First-principles data

At the r²SCAN level, gold-197 Mössbauer spectra of anyuiite (Pb2Au) shows a gold quadrupole splitting Δ of -1.62 mm/s, a main component Vzz of the EFG tensor at Au of -15.3 ×10²¹ V/m² and an electric field gradient asymmetry η at the gold nucleus of 0.00.
At the r2SCAN + SOC level, IrRhNi6 in P-6m2, no. 187 shows an orbital magnetic moment of rhodium with spins along c of 0.074 μB, an orbital magnetic moment of iridium with spins along c of 0.174 μB, a local orbital moment on Rh for spin quantisation along the a axis of 0.074 μB and a local orbital moment on Ir for spin quantisation along the a axis of 0.173 μB.
At the r²SCAN level, RuMn3Ti4 in Pmmm, no. 47 shows a TC of 784 K, a mean-field transition temperature TMF of 1090 K, a paramagnetic Curie temperature θp of 971 K and a magnon bandwidth W of 754 meV.
At the GW (G0W0 from r2SCAN) level, half-Heusler NiTbSb (remark: 4f levels left out) shows a theoretical Eg (direct) of 1.45 eV, a theoretical E_gap with SO coupling of 0.57 eV and a theoretical minimum direct band gap with spin-orbit coupling of 1.37 eV.